DFT results

HSE06+SOC predicts that hole carriers in AgLi2Ge (#166) has a thermopower at 300 K for a doping level of 1e+21 cm⁻³ of 3 μV K⁻¹.

r2SCAN+U+rVV10 gives MnHg2CsI8 (#2) a main component V_zz of the EFG tensor at Hg of -22.3 ×10²¹ V/m² and a Hg quadrupolar asymmetry parameter η_Q of 0.79.

r2SCAN predicts that Ir-193 Mossbauer data on In4IrRuLa2 (#38) has an iridium quadrupole splitting Δ of 5.96 mm/s, a main component V_zz of the EFG tensor at Ir of 38.6 ×10²¹ V/m² and an Ir quadrupolar asymmetry parameter η_Q of 0.10.

r2SCAN predicts that Ga4Pt2PdBa (#166) has a Pd quadrupolar coupling constant C_Q (absolute value) of 3.08 MHz, a Pd NQR frequency ν_NQR (highest line) of 0.925 MHz, a main component V_zz of the EFG tensor at Pt of 3.90 ×10²¹ V/m² and a Pt quadrupolar asymmetry parameter η_Q of 0.00.

r2SCAN gives Ir-193 Mossbauer data on GaIrHf (#62) an iridium quadrupole splitting Δ of 4.19 mm/s, a main component V_zz of the EFG tensor at Ir of 24.5 ×10²¹ V/m² and an Ir quadrupolar asymmetry parameter η_Q of 0.83.

r2SCAN predicts that Ir-193 Mossbauer data on IrPS (#198) has an iridium quadrupole splitting Δ of -0.86 mm/s, a main component V_zz of the EFG tensor at Ir of -5.56 ×10²¹ V/m² and an Ir quadrupolar asymmetry parameter η_Q of 0.00.

r2SCAN with HSE06 band edges predicts that Nb on Mo's site in NdMoO4Br (P-1) (site 2i at 0.27 0.59 0.63, in the growth that favours it most) (remark: further charges may be stable) has a defect formation energy E^f for a mid-gap Fermi level of 1.49 eV.

r2SCAN+SOC gives CoFeLa2Si2 (#115) a MAE density of 0.63 MJ/m³ and a magnetocrystalline anisotropy energy of 0.24 meV per magnetic atom.